Calculated properties

Task: estimate the harmonic transition-state theory on r2SCAN+rVV10//rev-vdW-DF2 result for Rh(CH₂CHCH₂)(CO)₂* → Rh(CO)₂* + CH₂CHCH₂* on NH-precovered Rh(111) (6.0 NH/nm²) (1.01 nm² cell) (remark: the same calculation in rev-vdW-DF2 missed its lab check on clean surfaces' barriers; the layer rearranges into a higher form than its reference, and a lower one may exist; the barrier may be too high, as the path starts above the reactants' lowest state; DFT didn't follow the whole path; the slab's lower magnetic state isn't used; may be too fast, as any rise to the separated fragments isn't counted).
Answer: log10 of the forward rate constant in s⁻¹ (200 °C) -0.6, log10 of the forward rate constant in s⁻¹ (300 °C) 1.7 and log10 of the forward rate constant in s⁻¹ (400 °C) 3.2

Q: What does harmonic transition-state theory on RPBE//rev-vdW-DF2 give for the reaction Mo(cyclo[C(CH2CH2)CHCHCHCH])* → Mo* + cyclo[C(CH2CH2)CHCHCHCH]* on Mo(110) (remark: an adsorbate's ring lies on the surface, and has nearly left its metal; the barrier may be far too high, as the path may not begin at the reactant's lowest pose)?
A: The log10 of the forward rate constant in s⁻¹ (200 °C) is 7.6, the log10 of the forward rate constant in s⁻¹ (300 °C) is 8.5 and the log10 of the forward rate constant in s⁻¹ (400 °C) is 9.1.

Q: What does harmonic transition-state theory on rev-vdW-DF2 give for the reaction Ir(C2H4)2(Cp)* → Ir(cyclo[CCHCHCHCH])(C2H4)2* + H* on Ir(211) precovered with 1.6 (Cp) per nm² (1.82 nm² cell) (remark: this method missed its lab check on clean surfaces' barriers; an adsorbate's ring lies on the surface, and has nearly left its metal; may be too fast, as any rise to the separated fragments isn't counted)?
A: The log10 of the forward rate constant in s⁻¹ (200 °C) is 9.9, the log10 of the forward rate constant in s⁻¹ (300 °C) is 10.5 and the log10 of the forward rate constant in s⁻¹ (400 °C) is 10.9.

Q: What does harmonic transition-state theory on RPBE//rev-vdW-DF2 give for the reaction Ru(Me-amd)2(CO)2* → Ru(Me-amd)2(CO)* + CO* on Ru(10-15) precovered with 5.9 CH3 per nm² (1.69 nm² cell, Me-amd: N,N'-dimethylacetamidinate) (remark: the layer rearranges into a higher form than its reference, and a lower one may exist; the saddle has no imaginary mode on a rigid slab; the search may have missed a lower arrangement of the layer; may be too fast, as any rise to the separated fragments isn't counted; the reactant is unbound in this method, so this means little)?
A: The log10 of the forward rate constant in s⁻¹ (200 °C) is 8.1, the log10 of the forward rate constant in s⁻¹ (300 °C) is 8.9 and the log10 of the forward rate constant in s⁻¹ (400 °C) is 9.5.